- beta-gallia, defect pair of N on the O site and Si on the Ga site (N_O–Si_Ga), charge 0, at a 4-fold site of O and a 4-fold site of Ga, Cs symmetry, local vibrational mode: the 3rd highest of 4: HSE06 at r²SCAN's lattice (remark: its lab check passed, but had no case like this; may lie within the host's longitudinal optical band) ω_harm 837 1/cm
- alpha-quartz silicon dioxide, defect pair of C on the O site and a Cu interstitial defect (C_O–Cu_i), spin state with total moment 2 μB for defect charge +1 and 1 μB for defect charge 0: DD-r²SCAN (remark: the spin is unsure) charge-state transition level (0/+) referenced to the VBM 5.01 eV, charge-state transition level (0/+) under the CBM 5.57 eV
- amorphous In-Ga oxide (In:Ga = 1:5), O atom (bonded to 2 In and 1 Ga; 3.61 Å from the defect) at interstitial H (charge +1; as a hydroxyl; nearest metals Ga at 2.3 Å, Ga at 2.5 Å, Ga at 2.6 Å, Ga at 3.0 Å and Ga at 3.2 Å): r2SCAN meta-GGA (remark: not checked against measurements; a learned potential made the glass; without the cell's charged background, about 0.2 eV higher per unit of positive charge; with the core hole its sign may differ) initial-state O 1s core-level binding energy shift relative to the O average in the defect-free film -0.02 eV, defect-induced initial-state shift in the O 1s binding energy of the same atom 0.28 eV
- palladium silicide (Pd2Si) (space group P-62m, No. 189), vacancy-mediated migration of Na, replacing palladium, with a palladium-site vacancy as its partner: r2SCAN meta-GGA (remark: not checked against measurements; activation energies built on it missed their lab check) Em in the (001) plane 1.11 eV, upper bound on the migration barrier for three-dimensional diffusion 1.65 eV, highest saddle-point energy for solute jumps, relative to the most stable solute–vacancy pair 0.29 eV